Calculated properties

The (10-10) Holt-type IDB in zinc(II) sulfide (ZnS) in P6_3mc (after shear displacement parallel to the boundary plane, starting from the ideal structure) was studied in LDA on r2SCAN geometries (remark: not checked against measurements; an electronic state is unsure), where its planar fault energy equals 2235 mJ/m².

The extrinsic stacking fault on (0001) in GaAs in P63mc was studied in HSE06 on r2SCAN geometries (remark: not checked against measurements), where its planar fault energy equals -71.0 mJ/m².

The superlattice intrinsic stacking fault (SISF) on (111) in Cu3Au in Pm-3m (R = 1/3[-1-12], in-plane biaxial strain ε = +2%) was studied in LDA on r2SCAN geometries (remark: the same calculation in r2SCAN missed its lab check), where its planar fault energy equals 90.8 mJ/m².

Within DFT-r2SCAN, the (11-20) prismatic stacking fault in indium(III) phosphide (InP) in P6_3mc (1/2[1-101] translation across the fault plane) (remark: not checked against measurements) is found to have a planar fault energy of 403 mJ/m².

The 3-layer microtwin on (111) in germanium (Ge) in Fd-3m (both boundaries taken together) was studied in DFT-r2SCAN (remark: not checked against measurements), where its planar fault energy equals 71.2 mJ/m² and its unrelaxed fault energy equals 75.2 mJ/m².

Within HSE06 on r2SCAN geometries, the single Shockley fault with Zhdanov notation (3,1) on (0001) in carborundum (SiC) in P6_3mc (4H stacking, Zhdanov sequence taken in the direction of the Si face, hole density of 2×10²⁰ /cm³ in the valence band) (remark: not checked against measurements) is found to have a planar fault energy of 14.3 mJ/m².

Within PBEsol on r2SCAN geometries, the inversion boundary (IDB* model) with (10-10) boundary plane in boron nitride (BN) in P6_3mc (remark: not checked against measurements) is found to have a planar fault energy of 825 mJ/m².

The APB on (110) in gallium(III) phosphide (GaP) in F-43m (after shear displacement parallel to the boundary plane, starting from the ideal structure) was studied in DFT-r2SCAN (remark: not checked against measurements), where its planar fault energy equals 580 mJ/m².

the (111) intrinsic stacking fault in a random fcc Ir0.5Rh0.5 alloy (segregation not included) was studied in RPBE on r2SCAN geometries (remark: the same calculation in r2SCAN missed its lab check), where its areal fault energy equals 266 mJ/m².

Within HSE06 on r2SCAN geometries, the I2-type BSF on (0001) in zinc(II) oxide (ZnO) in P6_3mc (stretched by 3% perpendicular to the plane, with the work term for that constant stress included) (remark: not checked against measurements) is found to have a planar fault energy of 63.9 mJ/m².

The shifted antiphase boundary on (110) in CdSe in F-43m (after sliding sideways from the ideal structure) was studied in LDA on r2SCAN geometries (remark: not checked against measurements), where its planar fault energy equals 352 mJ/m².

The I1-type BSF on (0001) in indium(III) nitride (InN) in P6_3mc (p-type, carrier concentration 2×10²⁰ cm⁻³) was studied in PBEsol on r2SCAN geometries (remark: not checked against measurements), where its planar fault energy equals 33.9 mJ/m².

The inversion boundary (IDB* model) with (10-10) boundary plane in gallium(III) nitride (GaN) in P6_3mc (p-type, carrier concentration 2×10²⁰ cm⁻³) was studied in DFT-r2SCAN (remark: not checked against measurements), where its planar fault energy equals 323 mJ/m².

The intrinsic stacking fault on (111) in AlSb in F-43m (under 3% compressive strain along the plane's normal, counting the work against that constant stress) was studied in LDA on r2SCAN geometries (remark: not checked against measurements), where its planar fault energy equals 35.3 mJ/m².

Within HSE06 on r2SCAN geometries, the coherent (111) twin boundary with anions at the boundary plane in lead(II) telluride (PbTe) in Fm-3m (remark: not checked against measurements) is found to have a planar fault energy of 69.5 mJ/m².

The APB on (110) in cadmium(II) telluride (CdTe) in F-43m (after shear displacement parallel to the boundary plane, starting from the ideal structure) was studied in LDA on r2SCAN geometries (remark: not checked against measurements), where its planar fault energy equals 923 mJ/m².

Within PBEsol on r2SCAN geometries, the (111)-plane intrinsic stacking fault in a random GaAs0.25Sb0.75 solid solution with the zinc blende structure (segregation not included) (remark: the same calculation in r2SCAN missed its lab check) is found to have an areal fault energy of 44.1 mJ/m².

The I2 stacking fault on (0001) in AlN in P63mc (in a short supercell) was studied in PBEsol on r2SCAN geometries (remark: the same calculation in r2SCAN missed its lab check on alloys), where its planar fault energy equals 185 mJ/m².